Calculated properties

Crystal & Space group & Case & Theory & Average volume per atom [Å³/atom] \\
\hline
ordered Zr$_{0.75}$Ti$_{0.25}$N & R-3m, No. 166 & -1% equibiaxial strain in (0001) & DFT-PBEsol & 11.1 \\
Co1 Ni3 Si4 & Pm, No. 6 & +1% equibiaxial strain in (100) & DFT-PBEsol & 11.8 \\
Al2 Ga1 N4 Y1 & Cmmm, No. 65 & - & PET-MAD-S 1.6 (machine-learned potential) & 10.2 \\
P1 Sb1 Sc1 Ta1 & P-6m2, No. 187 & ε_[1-100] = -1.2%, uniaxial & DFT-PBEsol & 19.2 \\